When gaseous Fe(iPr-amd)2 (name: bis(N,N'-diisopropylacetamidinato)iron) is calculated with ωB97M-V//ωB97X-D3(BJ), the ΔE_elec(triplet − quintet) is 0.46 eV.